Cd<sub>2</sub>HgS<sub>2</sub>Se [#44] by HSE06 hybrid DFT -> calculated band gap 1.2 eV
trigonal dititanium carbide [#166] by r2SCAN meta-GGA -> elastic constant C13 61.89 GPa, elastic constant C33 234.5 GPa, elastic constant C44 39.83 GPa, Poisson's ratio (Hill average) 0.297, longitudinal speed of sound in a polycrystal 7.196 km/s, transverse speed of sound in a polycrystal 3.866 km/s
MoSi2-type Au2Al [I4/mmm], -0.5% biaxial strain in the (001) plane by HSE06 hybrid DFT (remark: without LO-TO splitting) -> top optical phonon 198 cm⁻¹
GaNi<sub>4</sub>Y [#65] by PET-OMat-S (machine-learned potential) -> bulk modulus 141 GPa
NbMg<sub>3</sub>SbO<sub>8</sub> [#160] by r²SCANh -> energy of mixing from Mg3Sb2O8 and Mg3Nb2O8 in the R-3m structure -0.787 meV/atom
zinc orthosilicate-III [#62], +0.5% biaxial strain parallel to (010) by HSE06 hybrid DFT -> calculated smallest direct gap 4.704 eV [measured: unstrained Zn2SiO4 (willemite, R-3): band gap = 5.4 eV]
SnLa<sub>2</sub>CaO<sub>6</sub> [#146] by PBEsol+D3(BJ) -> mean electronic relative permittivity 4.466, long-wavelength refractive index (mean over directions) 2.113, birefringence (extraordinary less ordinary index) -0.078
thallium tin triiodide [#148] by r²SCAN+rVV10 -> energy of formation -0.8 eV per atom